First-principles data

Q: What does PBE0-D3(BJ) give for gaseous Ti(CH2tBu)(NMe2)3?
A: The Ti-C internuclear separation (center-ligand) is 2.123 Å, the Ti-N internuclear separation (center-ligand) is 1.888 Å, the IAO atomic charge at the Ti center is 1.31 e and the central-atom Ti charge from Bader charge analysis is 2.06 e.